Compound; System; Functional; Remark; Result
amorphous TiO2 with 4.1 OH per nm²; reaction OH* + aniline → NHPh* + H2O, 1.46 nm² cell, gas at 10 Pa; transition-state theory on HSE06-D3(BJ)//r2SCAN+rVV10; "r2SCAN+rVV10 missed its lab check on sticking probabilities; one patch of a glass that a learned potential made"; "Arrhenius E_a of the reaction from the adsorbed state at 250 °C 0.95 eV; log10 of the rate constant from the adsorbed state in s⁻¹ at 250 °C 3.4; log10 k_r (reverse reaction, k_r in s⁻¹) at 250 °C 7.5; log10 of the reaction probability at 250 °C -1.8"
amorphous Ta2O5 with 4.7 OH per nm², carrying the product of O-H* + Ru(dmbd)(CO)3 → O-Ru(CO)3(dmbd·H)*; reaction Ru(CO)3(dmbd·H)* + H2 → RuH(CO)3* + dmbd·H2, 1.27 nm² cell, gas at 10 Pa; transition-state theory on ωB97M-V//r2SCAN+rVV10; "not checked against measurements; a higher saddle may lie on the way; one patch of a glass that a learned potential made; the precursor's own reaction is doubtful; the slab has a lower form"; "Arrhenius E_a of the reaction from the adsorbed state at 250 °C 0.74 eV; log10 of the rate constant from the adsorbed state in s⁻¹ at 250 °C 3.5; log10 k_r (reverse reaction, k_r in s⁻¹) at 250 °C 4.6; log10 of the reaction probability at 250 °C -8.7"
clean Cu(100); "reaction HfCl4 → HfCl3* + Cl* at a full inhibitor layer of (dimethylamino)trimethylsilane (bound by SiMe3(NMe2) → SiC5H14N* + ½ H2; 2.0 per nm²), less one molecule per cell,, 1.01 nm² periodic slab, gas held at 10 Pa"; transition-state theory on r2SCAN+rVV10; "not checked against measurements; with estimated vibrations"; "Arrhenius E_a of the reaction from the adsorbed state at 250 °C 0.40 eV; log10 of the pre-exponential factor for the reaction from the adsorbed state in s⁻¹ at 250 °C 13.1; log10 of the rate constant from the adsorbed state in s⁻¹ at 250 °C 9.3; log10 k_r (reverse reaction, k_r in s⁻¹) at 250 °C 12.0; base-10 logarithm of the per-site forward rate in s⁻¹ at 250 °C, assuming no reverse reaction 4.1"
amorphous Si3N4 with 4.3 NH2 and 4.3 NH per nm²; "reaction [CH3O3S]* + HfCl4 → Cl* + [CH3O3S]HfCl3 at a full inhibitor layer of methanesulfonic acid (bound by MeSO3H + NH2* → CH3SO3* + NH3; 3.4 per nm²), 1.16 nm² cell, gas at 10 Pa"; transition-state theory on ωB97M-V//r2SCAN+rVV10; "not checked against measurements; from a constrained structure, not a true saddle; its edge-sharing tetrahedra may be unusually reactive; one patch of a glass that a learned potential made; the slab has a lower form; with estimated vibrations"; "Arrhenius E_a of the reaction from the adsorbed state at 250 °C 1.96 eV; log10 of the rate constant from the adsorbed state in s⁻¹ at 250 °C -5.7; log10 k_r (reverse reaction, k_r in s⁻¹) at 250 °C 3.2; log10 of the reaction probability at 250 °C -7.7"
bare Ru(0001); "reaction C6H6N* + NH3 → aniline + NH2* at a full inhibitor layer of aniline (bound by aniline → C6H6N* + ½ H2; 1.9 per nm²), 1.57 nm² cell, gas at 10 Pa"; transition-state theory on optB88-vdW//r2SCAN+rVV10; r2SCAN+rVV10 missed its lab check on layers' densities and losses; "Arrhenius E_a of the reaction from the adsorbed state at 250 °C 0.20 eV; log10 of the rate constant from the adsorbed state in s⁻¹ at 250 °C 10.8; log10 k_r (reverse reaction, k_r in s⁻¹) at 250 °C 12.9; Arrhenius activation energy for desorption of the gaseous product at 250 °C 2.19 eV; log10(k_des/s⁻¹) of the gaseous product at 250 °C -1.6; log10 of the reaction probability at 250 °C -13.7"
a-SiO2 (4.1 OH/nm²); "reaction O-H* + MoCl5 → O-MoCl4* + HCl at a full inhibitor layer of butyl(dimethylamino)dimethylsilane (bound by SiMe2(nBu)(NMe2) + H* → SiC6H15* + C2H7N; 2.1 per nm²), 1.45 nm² periodic slab, gas held at 10 Pa"; transition-state theory on HSE06-D3(BJ)//r2SCAN+rVV10; "not checked against measurements; from a constrained structure, not a true saddle; one patch of a glass that a learned potential made; the slab has a lower form; with estimated vibrations"; "Arrhenius E_a of the reaction from the adsorbed state at 400 °C 1.15 eV; log10 of the rate constant from the adsorbed state in s⁻¹ at 400 °C 3.6; log10 k_r (reverse reaction, k_r in s⁻¹) at 400 °C 11.2; log10 of the reaction probability at 400 °C -7.9"
bare Mo(110); "reaction [C4H9S]* + MoOF4 → F* + [C4H9S]MoOF3* at a full inhibitor layer of butanethiol (bound by BuSH → C4H9S* + ½ H2; 5.9 per nm²), less one molecule per cell,, 1.54 nm² cell, gas at 10 Pa"; transition-state theory on r2SCAN+rVV10; "not checked against measurements; a structure isn't fully relaxed; from a constrained structure, not a true saddle; the adsorbed precursor is ionized, so this holds only at about one per cell; the top may be a constrained point on the way into the layer; with estimated vibrations"; "Arrhenius E_a of the reaction from the adsorbed state at 400 °C 0.14 eV; log10 of the pre-exponential factor for the reaction from the adsorbed state in s⁻¹ at 400 °C 12.2; log10 of the rate constant from the adsorbed state in s⁻¹ at 400 °C 11.1"
GaN(0001) with 75% of the surface Ga atoms bearing OH and 25% bearing H2O; reaction OH* + BuSH → SBu* + H2O (BuSH = butanethiol), 1.05 nm² periodic slab, gas held at 10 Pa; transition-state theory on ωB97M-V//r2SCAN+rVV10; "r2SCAN+rVV10 missed its lab check on sticking probabilities; a lower path may exist; other bonds change too; the polar slab has an unscreened field; the slab has a lower form"; "Arrhenius E_a of the reaction from the adsorbed state at 250 °C 1.28 eV; log10 of the rate constant from the adsorbed state in s⁻¹ at 250 °C -1.8; log10 k_r (reverse reaction, k_r in s⁻¹) at 250 °C 0.8; log10 of the reaction probability at 250 °C -14.3"